1. Si(111) with CH₃ chemisorbed on all top-layer Si atoms, one per atom, surface Si atom (bonded to 4 Si; 2.7 Å below the surface's top heavy atom; one of 9 alike): PBEsol ΔSCF on r2SCAN+rVV10 geometries core-level Si 2p3/2 binding energy (from the vacuum level, calibrated to one measured line) 103.11 eV, core-level Si 2p3/2 binding-energy shift (relative to the substrate's own line) -0.09 eV